Calculated properties

compound; symmetry; system; functional; magnetization M [μ_B/atom]; lab value
Sc₂Co₃Pd₃; P6₃/mmc, hexagonal; -; DFT (PBE); 0.53; -
MnNiP; P6̄2m, hexagonal; +2.4% biaxial strain parallel to (101̄0); DFT (PBEsol); 0.76; -
Sr₂FeTaO₆; P4/mmm, tetragonal; +1% strain applied along the [100] axis; DFT (PBEsol); 0.36; -
Mo₃Fe₃Sn₂; R3̄m, rhombohedral; -; DFT (PBE); 0.69; -
AuNi₃; Pm3̄m, cubic; -; DFT (PBEsol); 0.41; Ni0.75Au0.25 (alloy, Fm-3m): saturation moment per atom = 0.32 μB (quenched solid solution, from saturation magnetisation extrapolated to 0 K)
Co₂Cu₇P₃; P3̄c1, trigonal; -; DFT (PBE); 0.00; -
CaHfFe₄; F4̄3m, cubic; -; rev-vdW-DF2; 0.89; -
MoVS₃Se; P3m1, trigonal; -1.2% biaxial strain parallel to (0001); DFT-LDA; 0.00; -
TaVS₂Se₂; P3m1, trigonal; cell parameters taken from TaMoS₂Se₂; vdW-DF2; 0.16; -
MnFeCo₃Ni₃; R3̄m, rhombohedral; -; DFT (PBEsol); 1.46; -
Fe₆PtPd; P4/mmm, tetragonal; -; DFT (PBEsol); 2.06; -
EuNb₂O₆; P4/mmm, tetragonal; +2% strain along [001], no Poisson relaxation; DFT (PBEsol); 0.74; -